DFT results

Q: What does TASK give for interstitial O near the interface of SiO₂ on Si₀.₅Ge₀.₅(001) strained to Si (0.8 Å into the Si0.5Ge0.5 from interface 2, bonded to 2 Si at charge 0, bonded to 2 Si at charge -2) (remark: one site in one model; one charge is only metastable; the defect moves or rebonds away from this site; not converged with the cell's size; its depth differs with its charge; the same calculation in HSE06 missed its lab check)?
A: The transition level above valence band of Si0.5Ge0.5 (0/-1) is 3.01 eV and the transition level above valence band of Si0.5Ge0.5 (0/-2) is 1.81 eV.